DFT results

compound; case; theory; remark; result
gaseous W(PF3)3; -; PBE0-D3(BJ); -; "W-P internuclear separation (center-ligand) 2.197 Å; IAO partial charge of the central W atom -0.41 e; atoms-in-molecules (AIM) charge of the central W atom 0.63 e"
gaseous W(PF3)2⁺; quartet, cation of: bis(trifluorophosphine)tungsten; ωB97X-D3(BJ); a ground state's spin is unsure; "W–P distance (center to ligand) 2.304 Å; ∠P–W–P 87 degrees"
gaseous W(PH3); name: (phosphine)tungsten; ωB97X-D3(BJ); "a ground state's spin is unsure; the neutral has a lower form"; W–P separation 2.405 Å